Within PBE0-D3(BJ), the gas-phase reaction MoO2HI → MoO2 + HI (remark: not checked against measurements) is found to have a reaction enthalpy at 298 K of 303.6 kJ/mol and a ΔrS(298 K, 1 bar) of 148 J/(mol K).
the gas-phase reaction SiH3(NSi2H6) + HF → SiH3F + disilazane (NSi2H6: disilylamido) was studied in ωB97M(2)//PBE0-D3(BJ) (remark: not checked against measurements), where its reaction enthalpy at 298 K equals -64.9 kJ/mol.
the gas-phase oxidative addition PtCl2(CO)2 + HI → PtHCl2I(CO)2 was studied in CCSD(T)//ωB97X-D3(BJ) (remark: the same calculation in ωB97M-V missed its lab check on transition metals' reaction enthalpies), where its enthalpy of reaction at 298 K equals 63.3 kJ/mol.
the gas-phase reaction BiPh3 + NH3 → BiPh2(NH2) + C6H6 was studied in ωB97M(2)//PBE0-D3(BJ) (remark: not checked against measurements), where its reaction enthalpy at 298 K equals 3.4 kJ/mol.
Within CCSD(T)//PBE0-D3(BJ), the gas-phase reaction Te(OiPr)2 + H2O → Te(OH)(OiPr) + iPrOH (remark: not checked against measurements) is found to have a reaction enthalpy at 298 K of 18.3 kJ/mol.
the gas-phase reaction Al(CH2CHCH2)(CH3)2 → Al(CH2CHCH2)(CH3) + CH3 was studied in ωB97M-V//PBE0-D3(BJ) (remark: not checked against measurements), where its reaction enthalpy at 298 K equals 344.1 kJ/mol.
Within r²SCAN-D4//PBE0-D3(BJ), the gas-phase reaction Ga(tBu)Cl2 → GaHCl2 + Me2C=CH2 (remark: not checked against measurements) is found to have a reaction enthalpy at 298 K of 102.0 kJ/mol.
Within ωB97M-V//ωB97X-D3(BJ), the gas-phase reaction HCl + cyclo[NHSiH2NHSiH2] → NH2SiH2NHSiH2Cl (second reactant: a molecular model of a silazane ring of two Si; surface modeled: silicon nitride) (remark: not checked against measurements; a structure keeps a stray imaginary mode) is found to have an enthalpy of reaction at 298 K of -133.0 kJ/mol, a reaction Gibbs free energy (T = 100 °C, p = 1 bar) of -91.2 kJ/mol, a reaction Gibbs free energy (T = 200 °C, p = 1 bar) of -79.5 kJ/mol, a reaction Gibbs free energy (T = 300 °C, p = 1 bar) of -67.8 kJ/mol and a reaction Gibbs free energy (T = 400 °C, p = 1 bar) of -56.0 kJ/mol.
Within r²SCAN+rVV10//PBE0-D3(BJ), the gas-phase reaction WOI → WO + I (remark: not checked against measurements; spin-orbit coupling is treated only roughly; a ground state's spin is unsure) is found to have a reaction enthalpy at 298 K of 344.3 kJ/mol.
the gas-phase protolysis InCl3 + HCOOH → In(HCOO)Cl2 + HCl was studied in PW6B95-D3(BJ)//ωB97X-D3(BJ), where its enthalpy of reaction at 298 K equals 0.5 kJ/mol.
Within ωB97M-V//PBE0-D3(BJ), the gas-phase reaction SiCl3(OiPr) → SiCl3(OH) + propene (remark: not checked against measurements) is found to have a reaction enthalpy at 298 K of 69.2 kJ/mol, a Gibbs free energy of reaction at 298 K and 1 bar of 14 kJ/mol, a Gibbs free energy of reaction at 500 K and 1 bar of -26 kJ/mol and a Gibbs free energy of reaction at 700 K and 1 bar of -66 kJ/mol.
the gas-phase reaction WOF4 → WF4 + O was studied in rev-vdW-DF2//PBE0-D3(BJ) (remark: not checked against measurements), where its reaction enthalpy at 298 K equals 744.1 kJ/mol.